Simulation summary

tetragonal Ca-Pd-Ga compound CaPd₈Ga₄ in I4/mmm was studied in r²SCAN, where its ΔE_f equals -0.6 eV per atom.